First-principles data

[Boltzmann equation in r2SCAN] MoHfO₄ in C2/m, No. 12, temperature: 600: mean phonon Γ/ω at 600 K (r2SCAN BTE) = 4.40 %, fractional contribution of intermode tunnelling to κph at T = 600 K from the phonon Boltzmann equation in r2SCAN = 17.00 %
[Boltzmann equation in r2SCAN] In₅Y₃O₁₂ in Ia3̄d, No. 230, temperature: 600: mean phonon Γ/ω at 600 K (r2SCAN BTE) = 10.70 %
[Boltzmann equation in r2SCAN] rock-salt barium oxide: mean phonon Γ/ω at 600 K (r2SCAN BTE) = 24.73 %
[Boltzmann equation in r2SCAN] DyRu2B in Pnma, temperature: 600: mean phonon Γ/ω at 600 K (r2SCAN BTE) = 1.43 %, fractional contribution of intermode tunnelling to κph at T = 600 K from the phonon Boltzmann equation in r2SCAN = 4.45 %
[Boltzmann equation in r2SCAN+rVV10] CdErCsTe₃ in Cmcm, No. 63, temperature: 600: mean phonon Γ/ω at 600 K (r2SCAN BTE) = 5.01 %
[Boltzmann equation in r2SCAN] ordered Sr₀.₈Ca₀.₂O in I4/m, No. 87: mean phonon Γ/ω at 600 K (r2SCAN BTE) = 9.56 %
[Boltzmann equation in r2SCAN] La₂BaO₄ in Pnma, No. 62: mean phonon Γ/ω at 600 K (r2SCAN BTE) = 13.24 %
[Boltzmann equation in r2SCAN] ZrBa₆O₈ in Fm3̄m, No. 225: mean phonon Γ/ω at 600 K (r2SCAN BTE) = 14.42 %
[Boltzmann equation in r2SCAN] MoGa₂O₆ in P4₂/mnm, No. 136: mean phonon Γ/ω at 600 K (r2SCAN BTE) = 13.30 %
[Boltzmann equation in r2SCAN] Hf₃Sc₄O₁₂ in P1̄, No. 2, temperature: 600: mean phonon Γ/ω at 600 K (r2SCAN BTE) = 8.00 %